When Tl2AuI3Br2 in P-1 is calculated with HSE06, the V/N is 40.9 A^3/atom.